Formula & Method & Remark & Calculated electronic band gap of the insulating layer [eV] \\
\hline
a-Sc0.9Si0.1O1.55 on Si3Ge & dielectric-dependent PBE0 & a learned potential made the glass; this method failed its lab check & 6.165 \\
a-La0.6B0.4O1.5 on GaN & dielectric-dependent PBE0 & a learned potential made the glass & 6.404 \\
a-Zn0.6Si0.4O1.4 on GaN & dielectric-dependent PBE0 & a learned potential made the glass & 5.890 \\
amorphous Y2O3 on Ge & dielectric-dependent PBE0 & a learned potential made the glass; this method failed its lab check & 5.463 \\
amorphous Ti0.9Hf0.1O1.45N0.36 on 4H-SiC & dielectric-dependent PBE0 & a learned potential made the glass & 3.439 \\
a-Sc0.6Ti0.4O1.7 on SiGe & dielectric-dependent PBE0 & a learned potential made the glass; this method failed its lab check & 5.233 \\
a-Hf0.7Ta0.3O2.15 on SiGe3 & dielectric-dependent PBE0 & a learned potential made the glass; this method failed its lab check & 5.757 \\
a-Hf0.5Y0.5O1.07N0.46 on GaN & dielectric-dependent PBE0 & a learned potential made the glass & 4.178 \\
a-Sc0.7Al0.3O1.5 on GaN & dielectric-dependent PBE0 & a learned potential made the glass & 6.297 \\
a-Ba0.8Hf0.2O1.2 on 4H-SiC & dielectric-dependent PBE0 & a learned potential made the glass & 4.222 \\
a-Si0.6La0.4O1.31N0.33 on Si & dielectric-dependent PBE0 & a learned potential made the glass; this method failed its lab check & 5.914 \\
a-Si0.9Y0.1O1.95 on 4H-SiC & dielectric-dependent PBE0 & a learned potential made the glass & 8.854 \\
a-La0.6Al0.4O1.5 on SiGe & dielectric-dependent PBE0 & a learned potential made the glass; this method failed its lab check & 5.968 \\
a-Mg0.6Y0.4O1.2 on 4H-SiC & dielectric-dependent PBE0 & a learned potential made the glass & 5.739 \\
a-B2O3 on GaAs & dielectric-dependent PBE0 & a learned potential made the glass; this method failed its lab check & 10.384 \\
a-La2Si2O7 on InP & dielectric-dependent PBE0 & a learned potential made the glass; this method failed its lab check & 6.750 \\
amorphous Sm0.7Si0.3O1.65 on GaN & dielectric-dependent PBE0 & a learned potential made the glass; 4f levels left out & 6.104 \\
a-Al0.9Be0.1O0.88N0.38 on GaN & dielectric-dependent PBE0 & a learned potential made the glass & 5.684 \\
a-NbO1.82N0.45 on 4H-SiC & dielectric-dependent PBE0 & a learned potential made the glass & 3.742 \\
a-TiO1.71N0.19 on Ge7Sn & dielectric-dependent PBE0 & a learned potential made the glass; this method failed its lab check & 3.911 \\
a-Si0.9Al0.1O1.19N0.51 on 4H-SiC & dielectric-dependent PBE0 & a learned potential made the glass & 7.107 \\
amorphous Ti0.8Si0.2O2 on GaN & dielectric-dependent PBE0 & a learned potential made the glass & 5.254 \\
amorphous Al0.8Nb0.2O1.7 on 4H-SiC & dielectric-dependent PBE0 & a learned potential made the glass & 6.673 \\
amorphous Al0.9La0.1O1.5 on monolayer MoS2 & dielectric-dependent PBE0 & a learned potential made the glass; this method failed its lab check & 7.064 \\
a-Ta0.6Ho0.4O2.1 on 4H-SiC & dielectric-dependent PBE0 & a learned potential made the glass; 4f levels left out & 5.858 \\
a-B0.5Ba0.5O0.91N0.23 on GaN & dielectric-dependent PBE0 & a learned potential made the glass & 5.323 \\
amorphous HfSiO4 on SiGe & dielectric-dependent PBE0 & a learned potential made the glass; this method failed its lab check & 7.560 \\
a-Ti0.8Sc0.2O1.9 on GaN & dielectric-dependent PBE0 & a learned potential made the glass & 4.772 \\
a-Sn0.8Hf0.2O2 on GaN & dielectric-dependent PBE0 & a learned potential made the glass & 3.603 \\
a-Nb0.8Ho0.2O2.3 on GaN & dielectric-dependent PBE0 & a learned potential made the glass; 4f levels left out & 5.311 \\
a-Ho0.9Zr0.1O1.13N0.28 on GaN & dielectric-dependent PBE0 & a learned potential made the glass; 4f levels left out & 4.031 \\
a-Ga0.6Al0.4O1.09N0.27 on Si & dielectric-dependent PBE0 & a learned potential made the glass; this method failed its lab check & 4.352 \\